First-principles data

Calculations on a Zn atom (bonded to 4 O and 1 H; to 5 O without the defect; 2.21 Å from the defect) at an O vacancy holding one H (charge +1; as H on metal; the missing O was bonded to 2 In and 2 Zn; nearest metals In at 2.0 Å, Zn at 2.2 Å, Zn at 2.2 Å, In at 2.6 Å and Zn at 3.2 Å) in amorphous InGaZnO$_{4}$ (a-InGaZnO$_{4}$) with r2SCAN meta-GGA (remark: not checked against measurements; a learned potential made the glass; without the cell's charged background, about 0.2 eV higher per unit of positive charge; with the core hole its sign may differ) yield an initial-state Zn 1s binding energy relative to the average for zinc in the defect-free film of 0.42 eV and an initial-state chemical shift of the Zn 1s XPS binding energy from the same atom's defect-free value of 0.54 eV.